Simulation summary

We ran RPBE on rescaled rev-vdW-DF2 geometries on Zn in place of one Si atom in the top plane of the Mo/Si-terminated tetragonal MoSi2(110) surface (remark: the same calculation in rev-vdW-DF2 missed its lab check on pure metals) and found that its substitution energy E_sub (Zn on the Si site, elemental solid reference states) is 0.24 eV and its energy of the impurity at this site relative to the same kind of site 4.5 Å deep (negative means more stable here) is -0.98 eV. When substitutional In on one Si site 4.4 Å below the Si-terminated (112) surface of tetragonal WSi2 is calculated with RPBE on rescaled rev-vdW-DF2 geometries (remark: the same calculation in rev-vdW-DF2 missed its lab check on pure metals), the formation energy of substitutional In at the Si site relative to InH3(g) − 3/2 H2(g) and Si(s) is 0.81 eV. When Zr_Al in Al3Sc(111) (Al/Sc-terminated, site depth 2.5 Å) is calculated with BEEF-vdW on rescaled rev-vdW-DF2 geometries (remark: the same calculation in rev-vdW-DF2 missed its lab check on pure metals), the substitution energy E_sub (Zr on the Al site, elemental solid reference states) is 0.93 eV and the energy of the impurity at this site relative to the same kind of site 4.9 Å deep (negative means more stable here) is -0.18 eV. When one zinc atom replacing a host atom 2.0 Å beneath the (111) face of ferromagnetic nickel is calculated with r²SCAN+rVV10 on rescaled rev-vdW-DF2 geometries (remark: the same calculation in rev-vdW-DF2 missed its lab check on pure metals), the substitution energy ΔE_sub (Zn source: solid Zn, Ni sink: bulk ferromagnetic Ni) is -0.46 eV and the energy of the impurity at this site relative to the same kind of site 4.0 Å deep (negative means more stable here) is -0.11 eV. We ran r²SCAN+rVV10 on rescaled rev-vdW-DF2 geometries on the (10-10) face of ruthenium with one phosphorus atom incorporated substitutionally in its first atomic layer (remark: the same calculation in rev-vdW-DF2 missed its lab check on pure metals) and found that its formation energy of substitutional P at the Ru site relative to PH3(g) − 3/2 H2(g) and Ru(s) is -2.34 eV and its energy of the impurity at this site relative to the same kind of site 4.6 Å deep (negative means more stable here) is -2.80 eV. We ran RPBE on rescaled rev-vdW-DF2 geometries on Sn filling a single Rh vacancy 3.3 Å beneath the MnP-type RhSi(011) surface with Si termination (axes b < a < c) (remark: the same calculation in rev-vdW-DF2 missed its lab check on pure metals; a whole plane shifted sideways, so it may depend on the slab's size) and found that its substitution energy E_sub (Sn from solid α-Sn, Rh to solid Rh) is 2.99 eV. When Hf_Ni in NiSi(111) (Ni/Si-terminated, site depth 0.3 Å) (axes b < a < c, Hf relaxes off the site) is calculated with BEEF-vdW on rescaled rev-vdW-DF2 geometries (remark: the same calculation in rev-vdW-DF2 missed its lab check on pure metals), the substitution energy ΔE_sub (Hf source: solid Hf, Ni sink: bulk ferromagnetic Ni) is 0.27 eV. We ran PBEsol on r²SCAN geometries on sodium in place of an tantalum atom in amorphous TaN (mean over sites) (remark: not checked against measurements; a learned potential made the glass) and found that its energy of substitution with Na and Ta chemical potentials taken from the bulk elements is 1.89 eV. When O in place of one Si atom 5.1 Å below the Si/Ti-terminated Ti5Si3(0001) surface (O relaxes off the site) is calculated with rev-vdW-DF2 (remark: this method missed its lab check on pure metals), the substitution energy of O for Si (O referenced to gas-phase H2O minus H2, Si to solid Si) is 1.23 eV. We ran rev-vdW-DF2 on S substituting for one Al atom at a depth of 5.5 Å in Al-terminated γ-TiAl(110) (indices of the four-atom cell) (remark: this method missed its lab check on pure metals) and found that its substitution energy of S for Al (S referenced to gas-phase H2S minus H2, Al to solid Al) is 0.09 eV. We ran rev-vdW-DF2 on Mn in place of one Ir atom 4.4 Å below the Ir(111) surface (remark: this method missed its lab check on pure metals) and found that its formation energy of substitutional Mn with respect to an isolated Mn atom and elemental solid Ir is -4.51 eV. When substitutional Al on one Si site 0.4 Å below the Si-terminated ZrSi2(021) surface (axes c < a < b) is calculated with rev-vdW-DF2 (remark: this method missed its lab check on pure metals), the substitution energy E_sub (Al on the Si site, elemental solid reference states) is 0.40 eV and the energy of the impurity at this site relative to the same kind of site 5.3 Å deep (negative means more stable here) is 0.09 eV.